r2SCAN on HSE06 geometries predicts that Ga on Mg's site next to N on O's site in MgO (Fm-3m) (charge -1, spin 1/2, about C4v symmetry, nucleus: Mg with 1 N at 2.08 Å and 5 O at 2.12 to 2.13 Å, 3.98 Å from the atom with the most spin) (remark: this charge is never the stable one) has a ²⁵Mg nuclear quadrupole coupling constant of -5.71 MHz and a spin-up minus spin-down electron count in the atom's Voronoi cell of 0.011 electrons. r2SCAN on HSE06 geometries predicts that Mg on Si's site next to Si on C's site in 4H-SiC (P63mc) (4H polytype, charge -1, spin 1/2, on the quasi-cubic site of C and the quasi-cubic site of Si, about C3v symmetry, nucleus: Mg with 4 C at 2.03 to 2.41 Å and 4 Si at 2.40 to 2.64 Å, part of the defect, 2.4 Å from the atom with the most spin) has a ²⁵Mg nuclear quadrupole coupling constant of 19.8 MHz and a spin-up minus spin-down electron count in the atom's Voronoi cell of 0.078 electrons.